Simulation summary

r2SCAN predicts that a (10-10) slab of TaAs (tantalum arsenide) (No. 194) (14.4 Å thick film) has a mean distance to the nearest neighbour of 2.574 Å, a distance between the film's outermost nuclei of 13.84 Å and a shortest distance between two atoms of 2.485 Å.
r2SCAN predicts that the (0001) Sr3RhN3 surface (No. 176) (10.5 Å thick film) has a mean distance to the nearest neighbour of 2.195 Å, a distance between the film's outermost nuclei of 7.883 Å and a shortest distance between two atoms of 1.868 Å.
r2SCAN gives the (11-20) LaRuCo2 surface (No. 160) (4.1 Å thick film) a mean distance to the nearest neighbour of 2.438 Å, a distance between the film's outermost nuclei of 2.221 Å and a shortest distance between two atoms of 2.372 Å.
PBEsol predicts that the (110) FeCoPt surface (No. 107) (7.6 Å thick film) has a mean distance to the nearest neighbour of 2.416 Å, a distance between the film's outermost nuclei of 5.699 Å and a shortest distance between two atoms of 2.294 Å.
HSE06 predicts that the (110) ordered ZnSe0.5Te0.5 surface (No. 122) (6.2 Å thick film) has a mean distance to the nearest neighbour of 2.462 Å, a distance between the film's outermost nuclei of 4.711 Å and a shortest distance between two atoms of 2.391 Å.
HSE06 predicts that the (100) Ba4SbTe2Br surface (No. 139) (6.9 Å thick film) has a mean distance to the nearest neighbour of 3.390 Å, a distance between the film's outermost nuclei of 3.669 Å and a shortest distance between two atoms of 3.307 Å.
HSE06 gives the (010) LiMgCl2Br surface (No. 11) (5.6 Å thick film) a mean distance to the nearest neighbour of 2.355 Å, a distance between the film's outermost nuclei of 5.965 Å and a shortest distance between two atoms of 2.276 Å.
PBEsol gives the (11-20) surface of Ru2RhCo3 (P3m1) (5.2 Å film) a mean distance to the nearest neighbour of 2.409 Å, a distance between the film's outermost nuclei of 3.990 Å and a shortest distance between two atoms of 2.317 Å.